Computed values

| compound | symmetry | case | theory | remark | result |
|---|---|---|---|---|---|
| Nb2TiC3 | C2/m | - | r²SCAN | - | unit-cell parameter a 5.431 Å; lattice parameter b 9.407 Å; c 5.429 Å |
| orthorhombic In2Ga2Al3Sb7 | Imm2 | neutral antimony antisite on the indium site, 28-atom cell, μ_i = μ_i(pure element) | mBEEF | doubtful: it includes the strain energy of another functional's geometry | defect formation enthalpy ΔH_f 1.66 eV |